First-principles data

Formula	Method	Remark	Em of interstitial B along [001] [eV]	Em of interstitial B along [1-20] [eV]
B migration along the Σ5 (210)[001] symmetric tilt grain boundary in fcc Rh	RPBE	the same calculation in r2SCAN missed its lab check	1.32	1.83